Computed values

| compound | system | method | remark | IR intensity per cell summed over both in-plane directions [km/mol] |
|---|---|---|---|---|
| α-cristobalite SiO2(101) surface with 4.9 single silanol groups per nm² | band of the Hf-O stretch of OH bonded to Hf (mixed with the motion of the slab's own bonds; Hf-O stretch of O bonded to Hf and Si; 2 modes per cell) at the reacting site after the step O-Hf(C5H5)2Cl* + H2O → O-Hf(C5H5)2(OH)* + HCl (earlier: HfCp2Cl2 binds at O-H and loses Cl as HCl), A_cell = 1.6 nm² | PBEsol | not checked against measurements; another conformer than in r2SCAN+rVV10; the product may have lower forms; less sure, as it couples to atoms that were held; rough, from few k-points | 120 |